Calculated properties

tetragonal CaFe2P2(100) slab (space group #139), d_slab = 7.6 Å by DFT-r2SCAN (remark: doubtful) → magnetic moment 0.16 Bohr magnetons per atom
monoclinic W3MoSe4Te3S (space group #6) by PBE+D3(BJ) → unit cell dimension a 5.765 angstrom, lattice constant b 3.345 angstrom, length of lattice vector c 13.17 angstrom, D_calc 9.010 g cm⁻³, mean distance to the closest neighbouring atom 2.550 angstrom, lattice angle β of the conventional cell 90.33 deg
cubic Sr2OsH6 (space group #225) by DFT-PBEsol → formation energy per atom -0.64 eV atom⁻¹
Al3InP2As2 (space group P1) by PET-OMAD-S+D3(BJ) (machine-learned potential) → ΔE_mix vs. Cm In2PAs and Cm Al2PAs 8.028 meV atom⁻¹
rhombohedral PdNi4 (space group #166) by MEAM (force field) → bulk elastic modulus 187 GPa
trigonal CoPd(10-10) slab (space group #164), d_slab = 9.1 Å by PBE+rVV10L → electron work function 5.05 eV
monoclinic ZrTiSiGe (space group #6), V_Ti[0] (site 4 of 4), calculated in a cell of 32 atoms by DFT-PBEsol → electronic density of states near the Fermi level (within about 0.4 eV) 0.443 states/eV per atom
Zr8N8Cl6IBr, nanosheet by HSE06@PBE (remark: doubtful) → electron affinity (EA) 4.08 eV
rhombohedral ScInGa2O6 (space group #146) by DFT-PBEsol → electron band mass 0.29 m_0
BiSbSeTe2, Bi_Se[0] in a sheet, calculated in a cell of 20 atoms by DFT-PBE (remark: doubtful: the moment doesn't fit the electron count, so bands are partly filled on this k-mesh) → net spin magnetic moment per cell 0.768 μ_B, maximum site-projected spin moment 0.086 μ_B
orthorhombic FeCo2B (space group #62), Mn_Fe, 12.5% Mn doping by DFT-PBEsol → electronic density of states near the Fermi level (within about 0.4 eV) 0.943 states/eV per atom, DOS spin polarization near EF -46.50 %, net spin magnetic moment per cell 36.07 μ_B, maximum site-projected spin moment 2.638 μ_B
ferroelectric LiTaO3 (space group R3c), neutral Li vacancy, 40-atom cell, from the pure elements by DFT-PBE → defect formation enthalpy ΔHf 4.94 eV
rhombohedral Ga3Al2As4Sb (space group #160) by revPBE → calculated ε(lowest unoccupied) − ε(highest occupied) 0.091 eV
tetragonal LaYSc2O6 (space group #121) by SevenNet-l3i5 (machine-learned potential) → formation energy per atom -3.42 eV atom⁻¹
tetragonal SnSiO4(100) slab (space group #82), d_slab = 10.5 Å by DFT-r2SCAN → calculated Eg (direct) 3.009 eV
InGaSe2 (space group P4/mmm), (110) surface, 8.5 Å film by DFT-PBE → calculated E_gap 0.00 eV
trigonal PtNiTe2(10-10) slab (space group #164), d_slab = 3.6 Å by DFT-PBE (remark: doubtful) → electron work function 4.38 eV
rhombohedral TaVC2(11-20) slab (space group #166), d_slab = 7.7 Å by PET-MAD-S 1.6 (machine-learned potential) → surface formation energy 3.56 J m⁻²
tetragonal TiNbRu2(110) slab (space group #123), d_slab = 6.5 Å by DFT-PBEsol → electron work function 4.61 eV
rock-salt SrO (space group Fm-3m), (001) surface, 15.4 Å film by PBE+D4 → IP 3.54 eV
rhombohedral ScInAl2O6 (space group #146), V_Al[0] (site 2 of 2), calculated in a cell of 40 atoms by DFT-PBE → net spin magnetic moment per cell 3 μ_B, maximum site-projected spin moment 0.356 μ_B
tetragonal VCoNiSi6 (space group #107) by DFT-r2SCAN (remark: doubtful: it includes the strain energy of another functional's geometry) → formation energy per atom -0.30 eV atom⁻¹
tetragonal LaYCu2Sb4 (space group #99), V_La[0], calculated in a cell of 32 atoms by DFT-PBEsol → mean outward relaxation of the nearest neighbours around the defect -0.061 angstrom, maximum atomic displacement in the host lattice 0.175 angstrom
Ti2CN (space group R-3m) by WC (remark: doubtful: it includes the strain energy of another functional's geometry) → formation energy per atom -1.61 eV atom⁻¹
monoclinic Ga3AlN3P (space group #8), Zn_Ga (site 3 of 3), 16.7% Zn doping by r2SCAN+D4 → calculated ε(lowest unoccupied) − ε(highest occupied) 0.000 eV
rhombohedral ScZnInO4(11-20) slab (space group #160), d_slab = 3.4 Å by DFT-PBE → IP 5.96 eV
cubic tungstia (space group #221), V_O[0], calculated in a cell of 32 atoms by DFT-r2SCAN (remark: doubtful: the moment doesn't fit the electron count, so bands are partly filled on this k-mesh) → net spin magnetic moment per cell 0.667 μ_B, maximum site-projected spin moment 0.162 μ_B
TaNi3 (space group Pmmn), (001) surface, 9.0 Å film by DFT-PBEsol → electron work function 4.46 eV
trigonal Cd4Hg2Se5S (space group #156) by DFT-PBEsol (remark: doubtful: the k-mesh, or the interpolation on it, may be too coarse) → polycrystalline transverse sound velocity 1.482 km s⁻¹, elastic Debye temperature θD 164.4 K
molybdenum, film, in (111) orientation,, roughly 10 angstroms thick by DFT-PBEsol → electronic density of states near the Fermi level (within about 0.2 eV) 0.744 states/eV per atom
B2 AgY(110) slab, d_slab = 12.7 Å by DFT-r2SCAN → mean distance to the closest neighbouring atom 3.058 angstrom, distance between the top and bottom atomic planes of the slab 10.24 angstrom, minimum atomic pair distance r_min 2.998 angstrom
rhombohedral InAlSb2(11-20) slab (space group #160), d_slab = 9.1 Å by PET-OMAD-S+D3(BJ) (machine-learned potential) → surface formation energy 0.72 J m⁻²